Calculated properties

triclinic In$_{2}$Ga$_{4}$P$_{2}$Sb$_{3}$As (P1) by DFT (PBEsol) → energy of mixing from InGa2PAs2 and InGa2PSb2 in the Imm2 structure 7.822 meV/atom